Computed values

Crystal	System	Theory	Remark	Result
aqueous cleavage of the Si-O bond of Si(OH)3-OAl(OH)3⁻ (a cluster model of a silicate of Al) by HF with H3O⁺	associative mechanism, 3 additional explicit waters, preformed etchant complex at 1 mol/L	ωB97M-V/C-PCM//B3LYP-D4	this method missed its lab check; the metal has fewer neighbors than in many solids, so may react far more easily than its film; the metal may hold too few waters; forms with a further bridge, which can be much lower, were left out	Gibbs energy barrier at 25 °C (largest rise from the reactants or any minimum reached first) 61.4 kJ/mol; log10 of the Eyring rate per bond in s⁻¹ (25 °C, 1 mol/L of preassociated etchant) 2.0
Ge–O bond cleavage in GeF3-OSiH3 (a cluster model of SiGe oxide) by HCl in aqueous solution	associative mechanism, 3 additional explicit waters, preformed etchant complex at 1 mol/L	r2SCAN-D4/SMD//B3LYP-D4	this method missed its lab check	Gibbs energy barrier at 25 °C (largest rise from the reactants or any minimum reached first) 35.1 kJ/mol; log10 of the Eyring rate per bond in s⁻¹ (25 °C, 1 mol/L of preassociated etchant) 6.6
NH4⁺-assisted cleavage by F⁻ of the Si–O bond in a SiF3-OSi(OH)3 cluster representing SiO2 in water	associative mechanism, 3 additional explicit waters, preformed etchant complex at 1 mol/L	ωB97M-V/C-PCM//B3LYP-D4	this method missed its lab check	Gibbs energy barrier at 25 °C (largest rise from the reactants or any minimum reached first) 44.0 kJ/mol; log10 of the Eyring rate per bond in s⁻¹ (25 °C, 1 mol/L of preassociated etchant) 5.1
HO2⁻-mediated Ge–Ge bond oxidation of the Ge model cluster Ge(OH)3–GeH3 in water	stepwise oxidative pathway, 1 M etchant, 3 added explicit waters	ωB97M-V/SMD//B3LYP-D4	this method missed its lab check; probably too high, as this functional overestimates saddles with a long O-O bond; ωB97M-V's barriers for Ge and SiGe are far above those from measured etch rates	Gibbs energy barrier at 25 °C (largest rise from the reactants or any minimum reached first) 74.5 kJ/mol; log10 of the Eyring rate per bond in s⁻¹ (25 °C, 1 mol/L of etchant) -0.3; log10 of the second-order Eyring rate constant per bond in L mol⁻¹ s⁻¹ (25 °C, dilute limit) -0.3
the aqueous cleavage of the Si-Si bond of Si(SiH3)(CH3)(OH)-SiH3 (a cluster model of silicon with carbon) by OH⁻	3 further explicit waters, etchant at 1 mol/L, an alternative to the lowest path found, direct path with no adduct	ωB97M-V/C-PCM//B3LYP-D4	this method missed its lab check	Gibbs energy barrier at 25 °C (largest rise from the reactants or any minimum reached first) 67.4 kJ/mol
acetic acid-assisted cleavage of the Si-Si bond in the Si model cluster SiH2(SiH3)-SiH3 by HF in water	associative mechanism, 3 additional explicit waters, preformed etchant complex at 1 mol/L	ωB97M-V/C-PCM//B3LYP-D4	this method missed its lab check	Gibbs energy barrier at 25 °C (largest rise from the reactants or any minimum reached first) 113.1 kJ/mol; log10 of the Eyring rate per bond in s⁻¹ (25 °C, 1 mol/L of preassociated etchant) -7.0
the aqueous cleavage of the Si-O bond of Si(CH3)(OH)2-OSi(OH)3 (a cluster model of a low-k organosilicate) by water	3 further explicit waters, in pure water, associative path	PBE0-D3(BJ)/SMD//B3LYP-D4	this method missed its lab check	Gibbs energy barrier at 25 °C (largest rise from the reactants or any minimum reached first) 99.4 kJ/mol; log10 of the Eyring rate per bond in s⁻¹ (25 °C, in pure water) -4.6
aqueous reaction Si(NH2)3-NHSi(NH2)3 + HF2⁻ (Si–N scission, SiN_x cluster model)	3 additional explicit water molecules, 1 M etchant, associative mechanism	PBE0-D3(BJ)/SMD//B3LYP-D4	this method missed its lab check; probably overstates the barrier, as another protonated group would leave first; ωB97M-V's Si-N barriers are far below those from measured etch rates	Gibbs energy barrier at 25 °C (largest rise from the reactants or any minimum reached first) 51.7 kJ/mol; log10 of the Eyring rate per bond in s⁻¹ (25 °C, 1 mol/L of etchant) 3.7
aqueous-phase reaction of HF2⁻ with Si(SiH3)2(OH)-SiH3 (Si cluster model) that breaks the Si-Si bond	3 extra explicit H2O, [etchant] = 1 M, associative alternative to the lowest pathway found	ωB97M-V/C-PCM//B3LYP-D4	this method missed its lab check	Gibbs energy barrier at 25 °C (largest rise from the reactants or any minimum reached first) 79.5 kJ/mol
aqueous cleavage of the Ge-H bond of GeH(GeH3)2-H (a cluster model of germanium) by HF with HCl	with 3 extra waters treated explicitly, 1 mol L⁻¹ preassembled etchant, direct pathway involving no adduct	r2SCAN-D4/SMD//B3LYP-D4	this method missed its lab check; ωB97M-V's barriers for Ge and SiGe are far above those from measured etch rates	Gibbs energy barrier at 25 °C (largest rise from the reactants or any minimum reached first) 108.5 kJ/mol; log10 of the Eyring rate per bond in s⁻¹ (25 °C, 1 mol/L of preassociated etchant) -6.2
Si-C bond breaking by HF in the water-solvated Si(CH3)2(OH)-CH3 cluster model of a low-permittivity organosilicate	3 additional explicit waters, etchant concentration 1 mol/L, direct mechanism with no adduct formation, alternative to the lowest-energy path located	LC-ωPBE-D3(BJ)/SMD//B3LYP-D4	this method missed its lab check	Gibbs energy barrier at 25 °C (largest rise from the reactants or any minimum reached first) 183.5 kJ/mol
the aqueous cleavage of the Si-O bond of Si(OH)3-OSi(OH)3 (a cluster model of SiO2) by F⁻	3 further explicit waters, etchant at 1 mol/L, associative path	r2SCAN-D4/SMD//B3LYP-D4	this method missed its lab check	Gibbs energy barrier at 25 °C (largest rise from the reactants or any minimum reached first) 57.6 kJ/mol; log10 of the Eyring rate per bond in s⁻¹ (25 °C, 1 mol/L of etchant) 2.7
reaction in which HF cleaves the Hf–N bond of Hf(OH)3-NH2, a model fragment of an oxidised hafnium nitride surface, in an aqueous medium	explicit solvation by 3 further H2O, 1 mol dm⁻³ etchant, mechanism in which the metal first coordinates the new ligand	ωB97M-V/SMD//B3LYP-D4	this method missed its lab check; the metal has fewer neighbors than in many solids, so may react far more easily than its film; the metal may hold too few waters; ωB97M-V's barriers on metals are below measured ones	Gibbs energy barrier at 25 °C (largest rise from the reactants or any minimum reached first) 58.7 kJ/mol; log10 of the Eyring rate per bond in s⁻¹ (25 °C, 1 mol/L of etchant) 2.5
OH⁻ attack on cluster-modeled low-k organosilicate (Si(OSiH3)3-CH3) in water with Si-C bond rupture	3 additional explicit water molecules, 1 M etchant, associative mechanism	PBE0-D3(BJ)/SMD//B3LYP-D4	this method missed its lab check; B3LYP-D4 and ωB97M-V disagree, so the saddle may be misplaced	Gibbs energy barrier at 25 °C (largest rise from the reactants or any minimum reached first) 141.9 kJ/mol; log10 of the Eyring rate per bond in s⁻¹ (25 °C, 1 mol/L of etchant) -12.1
the aqueous cleavage of the Si-N bond of SiF3-NH2 (a cluster model of silicon nitride) by HF with H3O⁺	3 further explicit waters, etchant at 1 mol/L, its parts already together, a second alternative to the lowest path found, associative path	LC-ωPBE-D3(BJ)/SMD//B3LYP-D4	this method missed its lab check; rough, as a constrained structure stands in for a saddle; ωB97M-V's Si-N barriers are far below those from measured etch rates	Gibbs energy barrier at 25 °C (largest rise from the reactants or any minimum reached first) 80.8 kJ/mol
water-induced Si–Ge bond scission in aqueous SiHF2-GeH3 (a molecular model of SiGe)	in neat water with 3 additional explicit waters, associative route	DLPNO-CCSD(T)/CBS//B3LYP-D4 plus ωB97M-V/SMD solvation	this method missed its lab check; ωB97M-V's barriers for Ge and SiGe are far above those from measured etch rates	Gibbs energy barrier at 25 °C (largest rise from the reactants or any minimum reached first) 71.3 kJ/mol; log10 of the Eyring rate per bond in s⁻¹ (25 °C, in pure water) 0.3